| compound | space group | case | method | remark | result |
|---|---|---|---|---|---|
| lanthanum chromium triantimonide (LaCrSb3) | Pbcm | (010) surface plane, top layer Sb, then half a layer of La2Sb2 and 2 Cr | r²SCAN+rVV10 | - | electron work function 4.3 eV |
| RhSSn | P21/c | (001) surface plane, top layer Sn, then RhS, from the bulk band edges | HSE06 | - | E_vac − E_CBM 4.3 eV |
| Ba2O9P2V | C2/c | (110) surface plane, top layer O, then O and BaO | r²SCAN+U | - | shift of the outer O atoms toward the vacuum, relative to the slab midplane -0.04 Å |
| monoclinic indium(II) selenide | C2/m | F-for-Se substitution | r²SCAN+rVV10 with HSE06 band edges | - | (1+/1-) transition level above the valence band 1.19 eV; (1+/1-) transition level below the conduction band 0.39 eV |
| indium telluride chloride (InTeCl) | P21/c | (100) surface plane, top layer TeCl, then In, from the bulk band edges | r²SCAN+rVV10 | - | E_vac − E_CBM 4.3 eV |
| BeCu2Se4Si | I-42m | Al-for-Be substitution | HSE06 | - | (1+/0) donor level above the valence band 1.65 eV; (1+/0) donor level below the conduction band 0.05 eV |
| rubidium tetrathiotungstate (Rb2WS4) | Pnma | (001) surface plane, top layer Rb, then 2 S | r²SCAN+rVV10 | - | surface energy σ 0.2 J/m^2 |
| F5LiSe | Cc | Li vacancy | HSE06 | further charges may be stable | (0/1-) acceptor level above the valence band 1.29 eV; (0/1-) acceptor level below the conduction band 5.87 eV |
| D022 TiAl3 | I4/mmm | (101) surface, ending in half a plane of Al over Al and Ti | r²SCAN | - | shift of the outer Al atoms toward the vacuum, relative to the slab midplane -0.13 Å |
| CdZn7Se8 | F-43m | - | r²SCAN | - | heat of formation -0.8 eV per atom |
| IrO4Sr | Pbcm | (001) surface plane, top layer SrO, then O | r²SCAN | - | electron work function 3.1 eV |
| Ca2GaMoO6 | P21/c | (001) surface plane, top layer half a layer of Ca2O2, then 2 O, from the bulk band edges | HSE06 | - | E_vac − E_CBM 1.3 eV |
| ordered W0.25Mo0.75 | P4/mmm | (001) surface plane, top layer Mo, then W | r²SCAN | - | electron work function 3.8 eV |
| ordered Mg0.125Zn0.875Se | F-43m | Mn-for-Mg substitution | r²SCAN with HSE06 band edges | Its formation energy is below zero at every Fermi level, so either the crystal takes up this defect in bulk, or a competing phase that would limit it isn't listed | number of unpaired electrons per defect of charge 0 5 |
| Ba6N6OOs2 | R-3 | (01-12) surface plane, top layer half a layer of O, then 2 Ba | r²SCAN | - | local moment on the osmium atoms nearest the surface 0.18 μB |
| LaP3Sr3 | P213 | (100) surface plane, top layer half a layer of P, then SrLa | r²SCAN+rVV10 | - | surface energy σ 1.0 J/m^2 |